Ag on Cd's site next to P on Te's site in zinc-blende CdTe [F-43m] (charge +2, atom: Te with 1 P at 2.58 Å and 3 Cd at 2.86 to 2.96 Å, 2.6 Å from the defect) was studied in HSE06 ΔSCF on r²SCAN geometries (remark: such values missed their lab check, which had only other elements), where its core-level Te 3d binding-energy shift (relative to the perfect crystal) equals 1.03 eV.